Calculated properties

| Compound | Case | Method | Remark | log10(r_net / s⁻¹) per site at 150 °C, competing reactions neglected | log10(r_net / s⁻¹) per site at 250 °C, competing reactions neglected | log10(r_net / s⁻¹) per site at 350 °C, competing reactions neglected |
|---|---|---|---|---|---|---|
| bare (111) face of copper | reaction [C2H4S2]H* + HfCl4 → [C2H4S2]HfCl3* + HCl at a full inhibitor layer of 1,2-ethanedithiol (bound by ethanedithiol → C2H5S2* + ½ H2; 6.1 per nm²), 1.48 nm² supercell, gas pressure 10 Pa | transition-state theory on rev-vdW-DF2//r2SCAN+rVV10 | not checked against measurements; an unconfirmed saddle; the separated products may be too high; with estimated vibrations | -2.8 | -2.2 | -1.8 |